DFT results

Q: What does RPBE//rev-vdW-DF2 give for the surface reaction TaI$_{5}$* + H* ⟶ TaI$_{4}$* + HI* over Si-terminated TaSi$_{2}$(10$\bar{1}$2) with 13.8 nm⁻² of preadsorbed H (A = 1.53 nm²) (remark: the surface itself rearranges; the layer rearranges into a higher form than its reference, and a lower one may exist; only an estimate, as no saddle converged)?
A: The activation energy E$_{a}$ (reference: reactants adsorbed separately) is 2.04 eV.

Q: What does B3LYP-D4/C-PCM give for the fourth transition state in the aqueous cleavage of the Si-N bond of Si(OSiH3)2(NH2)-NHSiH3 (a cluster model of silicon oxynitride) by HF with HCl (3 further explicit waters, etchant at 1 mol/L, its parts already together, associative path; at this point: Si-N breaks)?
A: The interatomic distance r(Si-N) for the bond to the departing group is 3.322 Å and the modulus of the imaginary frequency ω$_{i}$ is 33 cm^-1.

Task: estimate the r2SCAN+rVV10 result for a C atom (in CH3; bonded to 3 H, and to Mg of the surface) of the adsorbed product of the step AlMe3 → AlMe2* + Me* on clean MgO(100) (adsorbate coverage of 0.71 per nm²) (remark: the product may have lower forms).
Answer: C–H bond length 1.10 Å, r(C_ads–Mg_surf) 2.16 Å and height above the topmost non-hydrogen atom of the adsorbate-free surface 2.7 Å

Q: What does optB88-vdW//rev-vdW-DF2 give for the reaction Al(C2H5)(EtCp)* → Al(C2H5)* + (EtCp)* on Al-terminated NiAl(100) (remark: this method puts whole depositions too far uphill; an adsorbate's ring lies on the surface, and has nearly left its metal)?
A: The ΔE$_{r}$ (each adsorbed species calculated separately) is -1.17 eV.

Task: estimate the DFT (LDA) result for In/Nb-substituted CaTiO$_{3}$ in the perovskite structure (1 Ti-site In and 1 Ti-site Nb per 8 f.u.) (lowest-energy configuration found, zero stress, space group P1, pseudocubic axes with a ≤ b ≤ c) (remark: not checked against measurements).
Answer: a 3.794 Å, lattice parameter b 3.812 Å, lattice constant c 3.817 Å, V per formula unit 55.19 Å^3, average cation–anion–cation bond angle between linked octahedra 150.6 degrees and maximum deviation of the cell angles from 90° 1.6 degrees

Q: What does optB88-vdW//rev-vdW-DF2 give for the CO(a) → C(a) + O(a) step on a Ni$_{2}$Al$_{3}$(10$\bar{1}$1) slab with Al termination (remark: the same calculation in rev-vdW-DF2 missed its lab check)?
A: The reaction barrier measured from the adsorbed reactant is 0.45 eV and the transition-state energy referenced to the vapor-phase reactant is -0.98 eV.

Task: estimate the r2SCAN+rVV10 result for SiMe2(NMe2)2 adsorbed on bare Pt(111) (coverage 0.94 per nm², intact).
Answer: shortest N-Pt bond length between adsorbate and surface 2.24 Å, largest adsorption-induced change in Si-N bond length 0.088 Å, largest adsorption-induced change in C-N bond length 0.046 Å and largest adsorption-induced change in Si-C bond length -0.021 Å

Task: estimate the r2SCAN ΔSCF on r2SCAN+rVV10 geometries result for an O atom (bonded to C; O-C 1.15 Å; one of 2 alike) of intact adsorbed dicobalt hexacarbonyl tert-butylacetylene on bare (111)-oriented rhodium surface (adsorbate coverage of 1.01 per nm²) (remark: not checked against measurements; partly dissociated, with a bond stretched by over 18%; at best metastable, as a reacted form is lower).
Answer: initial-state part of the O 1s shift (relative to O bonded to C in gaseous CCTBA, after adding the adsorbate-free surface's work function) -0.15 eV

Task: estimate the HSE06 ΔSCF on r2SCAN geometries result for an In atom (neighbours O at 2.05, 2.06, 2.15, 2.18 and 2.28 Å; nearest metal Ga at 2.86 Å; 2.43 Å from the defect) at an O vacancy (charge +2; the missing O was bonded to 4 In; nearest metals In at 2.3 Å, In at 2.4 Å, In at 2.6 Å, In at 2.7 Å and Ga at 3.3 Å) in non-crystalline In–Ga–Zn oxide with [In]:[Ga]:[Zn] = 3:2:1 (remark: not checked against measurements; a learned potential made the glass; the structure isn't a minimum in HSE06; without the cell's charged background, about 0.2 eV higher per unit of positive charge).
Answer: E$_{B}$(In 3d) − ⟨E$_{B}$(In 3d, defect-free film)⟩ 0.59 eV

Task: estimate the LAK ΔSCF on r2SCAN geometries result for an O atom (neighbours Ga at 1.83 Å (which has 4 O), Ga at 1.89 Å (4 O), In at 2.16 Å (4 O)) in indium gallium oxide (amorphous, 1 In per 2 Ga) (defect-free quenched configuration #4) (remark: not checked against measurements; a learned potential made the glass).
Answer: E$_{B}$(O 1s) − ⟨E$_{B}$(O 1s, defect-free film)⟩ 0.76 eV

Q: What does hybrid DFT (HSE06) give for a vacant O site near the interface of orthorhombic-phase HfO$_{2}$(100) on amorphous SiO$_{2}$ (0.6 Å into the amorphous SiO2 from interface 1, at a site bonded to 1 Hf + 1 Si, Fermi level at the VBM of orthorhombic HfO2, against O2 molecules) (remark: one site in one model; the carrier is trapped on other atoms nearby; not converged with the cell's size; not checked against measurements)?
A: The defect formation energy in charge state -2 is 15.86 eV.

Q: What does ωB97M-V/SMD//B3LYP-D4 give for the aqueous-phase oxidation of GeH$_{2}$(OH)-SGeH$_{3}$ (a model cluster for GeS$_{2}$) with H$_{2}$O$_{2}$ at the Ge-S bond (pathway other than the lowest located, oxidation via two or more elementary steps, 3 additional waters treated explicitly, 1 molar etchant) (remark: this method missed its lab check; probably too high, as this functional overestimates saddles with a long O-O bond)?
A: The activation free energy at 25 °C (largest rise from the reactants or any earlier minimum) is 160.3 kJ mol⁻¹.

Task: estimate the r2SCAN+rVV10 result for cubic rocksalt (B1) Zn$_{0.67}$Mg$_{0.33}$O doped with cerium on 4.17% of the cation sites, charge-balanced by vacancies on 4.17% of the cation sites (zero stress, one Zn$_{28}$Mg$_{16}$Ce$_{2}$O$_{48}$ special quasirandom structure (SQS)).
Answer: effective number of nearest neighbors of O 5.6 and average length of bonds to O 2.118 Å

Q: What does r2SCAN ΔSCF give for the V$_\text{Ga}$-As$_\text{N}$ complex in wurtzite GaN (charge -3, atom: As with 3 Ga at 2.32 to 2.33 Å and 3 N at 2.88 to 2.92 Å, part of the defect) (remark: such values missed their lab check)?
A: The As 3d XPS chemical shift vs. As on the Ga site (q = +2) is -6.74 eV, the initial-state contribution to the As 3d core-level shift relative to substitutional As on the Ga site in charge state +2 is -6.66 eV and the As 3d XPS shift due to final-state effects (referenced to arsenic substituting for gallium in the +2 charge state) is -0.08 eV.

Task: estimate the rev-vdW-DF2 result for the reaction NHN* → N2* + H* on Ir(100).
Answer: N-H bond length in the transition state (breaking bond) 1.41 Å, magnitude of the imaginary vibrational wavenumber at the saddle point, slab kept rigid 1164 cm^-1, net QTAIM charge on the adsorbate in the transition state -0.70 e and zero-point vibrational energy correction to the forward reaction barrier -0.17 eV

Task: estimate the hybrid DFT (HSE06) result for S on O's site in wurtzite ZnO (P63mc) (charge +1, spin 1/2, about C1 symmetry, nucleus: S with 4 Zn at 2.26 to 2.28 Å, part of the defect and with the most spin) (remark: this charge is never the stable one; not fully relaxed; probably depends on the cell's size; sensitive to the k-mesh).
Answer: ³³S quadrupolar coupling constant C$_{Q}$ -20.6 MHz, EFG asymmetry parameter η 0.02, integrated spin magnetization in the atom's Voronoi volume 0.290 electrons, net s-electron spin within the atom's projector augmented-wave sphere 0.005 electrons and p-projected spin magnetization within the atom's PAW sphere 0.197 electrons

Q: What does DFT (r2SCAN) give for H_i near the HfO$_{2}$/InP(001) interface with In termination (6.2 Å into the InP from interface 2, the lower cation-terminated (001) face of InP against HfO2, bonded to 1 P at charge +1, bonded to 1 In at charge -1, Fermi level at the VBM of InP, against H2 molecules) (remark: one site in one model; its depth differs with its charge; not checked against measurements)?
A: The defect formation energy in charge state +1 is 0.25 eV and the defect formation energy in charge state -1 is 2.30 eV.

Q: What does hybrid DFT (HSE06) give for the Mg$_\text{Al}$-C$_\text{O}$ complex in alpha-Al$_{2}$O$_{3}$ (charge-state-specific ground-state geometry) (remark: not checked against measurements)?
A: The lowest eigenvalue of the elastic dipole tensor in charge state +1, with the Fermi level at the VBM (positive for lattice expansion) is 5.7 eV, the intermediate principal value of the force dipole tensor (elastic dipole, positive for dilation of the crystal) in the +1 charge state, E$_{F}$ at the valence band top is 12.4 eV and the highest elastic dipole principal value for the defect with charge +1, Fermi level at the top of the valence band (expansion positive) is 22.7 eV.

Task: estimate the HSE06 ΔSCF on r2SCAN+rVV10 geometries result for a C atom (bonded to 3 H and N; C-N 1.45 Å; one of 9 alike) of intact adsorbed Ta(NMe2)5 on fluorinated monoclinic HfO$_{2}$($\bar{1}$11) surface (18.3 F/nm²) (adsorbate coverage of 0.76 per nm²) (remark: its lab check passed, but had no case like this; the surface is metastable, as it has a lower form; a bond of the surface opens).
Answer: C 1s binding energy (referenced to the vacuum level of the adsorbate-free surface, calibrated to one measured line) 293.65 eV

Task: estimate the DFT (r2SCAN) result for an O atom (bonded to 2 In and 2 Zn; 3.11 Å from the defect) at an O vacancy holding two H (charge +2; as one H on metal and a hydroxyl; the missing O was bonded to 1 In and 2 Zn; nearest metals Zn at 1.7 Å, In at 2.1 Å, Zn at 2.5 Å, In at 3.4 Å and In at 3.5 Å) in indium zinc oxide (amorphous, 2 In per 1 Zn) (remark: such values missed their lab check; a learned potential made the glass; the sign means little, as η is near 1).
Answer: ¹⁷O quadrupole coupling constant (C_Q) -1.99 MHz and EFG asymmetry parameter η 0.90

Task: estimate the RPBE ΔSCF on r2SCAN+rVV10 geometries result for a Ni atom (bonded to 3 C, and to 4 Mo of the surface) of intact adsorbed NiCp2 on bare (110)-oriented molybdenum surface (adsorbate coverage of 0.89 per nm²) (remark: its lab check passed, but had no case like this; partly dissociated, with a bond stretched by over 18%; its calibration, in a metal, may not carry over; at best metastable, as a reacted form is lower; less sure for a transition metal in a compound).
Answer: Ni 2p3/2 core-level binding energy (CLBE, Fermi-level reference, aligned to one measured peak) 852.76 eV

Task: estimate the DFT-PBEsol result for the band of the Ga-O stretch of OH bonded to Ga and Mo (one mode per cell) at the reacting site before the step O-H* + O-MoO2Cl* → (O)2MoO2* + HCl (earlier: MoO2Cl2 binds at O-H and loses Cl as HCl) on a-InGaZnO$_{4}$ surface at a coverage of 6.9 OH/nm² (simulation cell of 1.2 nm²) (remark: not checked against measurements; one small patch, and a learned potential made the glass; rough, from few k-points).
Answer: integrated IR absorption intensity per cell, summed over both in-plane polarisations 100 km/mol

Q: What does DFT (r2SCAN) give for a Ga atom (bonded to 4 O; 2.38 Å from the defect) at interstitial H (charge +1; as a hydroxyl; nearest metals Ga at 2.4 Å, Ga at 2.4 Å, Ga at 2.8 Å, Zn at 2.9 Å and Ga at 3.0 Å) in non-crystalline In–Ga–Zn oxide with [In]:[Ga]:[Zn] = 1:4:1 (remark: not checked against measurements; a learned potential made the glass; without the cell's charged background, about 0.2 eV higher per unit of positive charge; with the core hole its sign may differ)?
A: The Ga 1s BE shift (initial state only) vs. mean Ga BE of the defect-free film is 0.58 eV and the initial-state ΔBE(Ga 1s) vs. the same atom without the defect is 0.18 eV.

Q: What does r2SCAN+rVV10 give for an O atom (bonded to C, and to Zr of the surface) of intact adsorbed benzaldehyde on hydroxylated monoclinic ZrO2(-111), with 4.5 bridging OH per nm² (coverage 0.75 per nm²) (remark: a bond of the surface opens)?
A: The O–C bond length is 1.33 Å, the r(O_ads–Zr_surf) is 2.08 Å and the height above the topmost non-hydrogen atom of the adsorbate-free surface is 0.8 Å.